Computed values

rhombohedral Mg3 O4 Zn1 (space group R-3m) | DFT-LDA | energy per atom referenced to the Pm-3m structure 4.98 meV per atom
Ni3Si (space group I4/mmm) | RPA@r2SCAN | energy per atom referenced to the Pm-3m structure 69.44 meV per atom
orthorhombic Pd3 Pt1 (space group Cmmm) | LDA (VWN) (remark: doubtful: it includes the strain energy of another functional's geometry) | energy per atom referenced to the Pm-3m structure 0.72 meV per atom
VZn3 (space group P63/mmc) | HSE (remark: doubtful: it includes the strain energy of another functional's geometry) | energy per atom referenced to the Pm-3m structure -14.02 meV per atom